Simulation summary

Calculations on HgTi(BO3)2 (R-3) with r²SCAN yield an optical dielectric constant of 4.87.

With r²SCAN, we obtain for Tl2BeCl4 (Pnma) an optical dielectric constant of 3.71.

With r²SCAN, we obtain for post-perovskite CaPtO3 an optical dielectric constant of 6.39, a minimum optical vibrational frequency of 107 cm^-1 and a highest zone-centre vibrational frequency including the LO shift of 694 cm^-1.

With r²SCAN, we obtain for Na3PO4 (No. 161) an optical dielectric constant of 2.26, a minimum optical vibrational frequency of 41 cm^-1, a highest zone-centre vibrational frequency including the LO shift of 1088 cm^-1 and a Pekar factor 1/ε∞ − 1/ε_0 of 0.303.

Calculations on chalcopyrite CuGaS2 with r²SCAN yield an optical dielectric constant of 7.41. Experiment gives it an electronic permittivity of 6.15 (298 K).

With r²SCAN, we obtain for chalcopyrite LiInTe2 (I-42d) an optical dielectric constant of 6.39, a lowest optical phonon frequency at Γ of 46 cm^-1, a highest zone-centre vibrational frequency including the LO shift of 320 cm^-1 and a mean wavenumber of the polar vibrational modes of 108 cm^-1.

Calculations on Tl2SnS3 (No. 12) with r²SCAN yield an optical dielectric constant of 7.60.

With r²SCAN, we obtain for ordered CuPSe0.5S0.5 (No. 4) an optical dielectric constant of 13.73, a lowest optical phonon frequency at Γ of 63 cm^-1, a highest zone-centre vibrational frequency including the LO shift of 467 cm^-1 and a Pekar factor 1/ε∞ − 1/ε_0 of 0.0072.

With r²SCAN, we obtain for Ac3Cu3Sb4 (No. 220) an optical dielectric constant of 20.02, a lowest optical phonon frequency at Γ of 56 cm^-1 and a highest zone-centre vibrational frequency including the LO shift of 146 cm^-1.

Calculations on LiHgBS3 (No. 9) with r²SCAN yield an optical dielectric constant of 5.30.

Calculations on fergusonite LuNbO4 with r²SCAN yield an optical dielectric constant of 4.62, a lowest optical phonon frequency at Γ of 113 cm^-1 and a highest zone-centre vibrational frequency including the LO shift of 843 cm^-1.

Calculations on Li2PdI6 (No. 12) with r²SCAN yield an optical dielectric constant of 7.02.

Calculations on TlC2N3 (No. 63) with r²SCAN yield an optical dielectric constant of 3.90.

With r²SCAN, we obtain for BeF2 (P6/m) an optical dielectric constant of 1.54.

With r²SCAN, we obtain for LiGa(CN2)2 (C2/m) an optical dielectric constant of 3.86.

With HSE06, we obtain for Hg2WTe2O8 (No. 2) an optical dielectric constant of 3.55, a lowest optical phonon frequency at Γ of 20 cm^-1 and a highest zone-centre vibrational frequency including the LO shift of 987 cm^-1.